A neutral Ti interstitial in hexagonal Ti₃Ag (space group P6₃/mmc, No. 194) (simulation box of 24 atoms) was studied in DFT-LDA, where its near-Fermi-level density of states (DOS, window half-width ≈ 0.4 eV) equals 1.254 states/eV per atom.

orthorhombic Si₂CGe (space group Pmn2₁, No. 31) was studied in PET-MAD-S 1.6 (machine-learned potential), where its volume equals 15 Å3/atom.

The (100) surface of NbW2Mo3 (space group C2/m) (4.7 Å film) was studied in DFT (PBEsol), where its γ_surf equals 4.1 J/m2.

Within DFT (PBEsol), the hexagonal InAlO₃ (101̄0) surface (space group P6₃/mmc, No. 194) (slab thickness = 8.5 Å) is found to have a γ_surf of 1.1 J/m2.